Calculated properties

CuAu3Al2 [Pmn2_1] was studied in LDA, where its formation energy equals -0.35 eV/atom.